DFT results

At the optB88-vdW//rev-vdW-DF2 level, the dissociation step *CH2OH → *CH2 + *OH on the (211) facet of Rh (remark: not checked against measurements) shows a Δ_rE for separately adsorbed species of -0.64 eV. According to r2SCAN+rVV10//rev-vdW-DF2, the reaction WCp2* + O* → W(Cp)* + cyclo[CH(O)CHCHCHCH]* on W(110) (remark: this method puts whole depositions too far uphill) has a Δ_rE for separately adsorbed species of 1.66 eV. At the HSE06-D3(BJ)//r2SCAN+rVV10 level, the reaction HfCp2Me2 → Hf(C5H5)2Me* + Me* (HfCp2Me2 = bis(cyclopentadienyl)dimethylhafnium) on amorphous MoO3 with 4.1 OH per nm² (a model of molybdenum's native oxide) (1.46 nm² cell) (remark: not checked against measurements; one patch of a glass that a learned potential made) shows an energy change of reaction from isolated reactants to adsorbed products of -2.19 eV. According to r2SCAN+rVV10//rev-vdW-DF2, COOH* dissociation to CO2* + H* at the (321) surface of molybdenum (remark: not checked against measurements) has a Δ_rE for separately adsorbed species of -1.33 eV. At the RPBE//r2SCAN+rVV10 level, the etch step (*Ge)2(*SiH)GeH + Br(g) → (*Ge)2(*SiH)Ge• + HBr(g) (Br• taking H) on Si0.5Ge0.5(100)-(2×1):H (one H per dimer atom) (computational cell spanning 1.22 nm² in the surface plane) (remark: not checked against measurements; one random arrangement of the alloy; without the halogen atom's spin-orbit coupling) shows a ΣE(isolated products) − ΣE(isolated reactants) of -0.89 eV and a ΔE (separated reactants → adsorbed products) of -0.87 eV. According to optB88-vdW//rev-vdW-DF2, CHCHCCCH(ads) → CHCHCCC(ads) + H(ads) on NiSi(111) with mixed Ni/Si termination (remark: not checked against measurements) has a Δ_rE for separately adsorbed species of 0.50 eV. According to optB88-vdW//r2SCAN+rVV10, the reaction MoCl5 → MoCl4* + Cl* at a full inhibitor layer of acetylacetone (enol) (bound by Hacac → C5H7O2* + ½ H2; 2.5 per nm²), less one molecule per cell, on bare Ru(0001) (1.57 nm² cell) (remark: not checked against measurements) has an energy change of reaction from isolated reactants to adsorbed products of -4.58 eV. According to RPBE//r2SCAN+rVV10, the reaction SiH2CH3* + H* → SiH2* + CH4(g) (elimination from an adsorbed fragment; the group's CH3 leaves with the other site's H) at two bonded surface atoms (Si-SiH2CH3 and Si-H) on otherwise H-covered Si(110) (1.25 nm² cell) (remark: not checked against measurements; the path's product lies well above the lowest) has a reaction energy (to the adsorbed products, before desorption) of 1.90 eV. At the r2SCAN+rVV10//rev-vdW-DF2 level, CH2(a) → CH(a) + H(a) on the Si-terminated (111) face of NiSi2 (remark: not checked against measurements) shows a Δ_rE for separately adsorbed species of 0.57 eV. According to HSE06-D3(BJ)//r2SCAN+rVV10, the etch step (*NH)(*O)2SiF + H(g) → (*O)2SiHF + *NH• (H• breaking the Si-N back bond, from the Si side; NH in place of one of the site's O neighbours) on hydroxylated α-cristobalite SiO2(101) with 4.9 single silanols per nm² (simulation cell with a 1.63 nm² cross-section parallel to the surface) (remark: not checked against measurements; the product is barely a minimum) has an energy change from the separated reactants to the product of 1.68 eV. According to r2SCAN+rVV10, the reaction 2 CH3SO3* → C2H6SO3* + SO3* at a full inhibitor layer of methanesulfonic acid (bound by MeSO3H → CH3SO3* + ½ H2; 5.4 per nm²) on bare Cu(111) (1.48 nm² cell) (remark: this method missed its lab check on layers' densities and losses; other bonds change too; the products may lie far above their lowest places) has a ΔE_r (products adsorbed on the surface) of 1.25 eV. According to r2SCAN+rVV10//rev-vdW-DF2, the Langmuir–Hinshelwood reaction between Al(N(CH3)2)3* and TiCl4* giving Al(N(CH3)2)3Cl* and TiCl3* on an Al-terminated γ-TiAl(110) slab (remark: this method puts whole depositions too far uphill; the energy of spin polarization is rev-vdW-DF2's; the slab's lower magnetic state isn't used) has a Δ_rE for separately adsorbed species of 0.41 eV.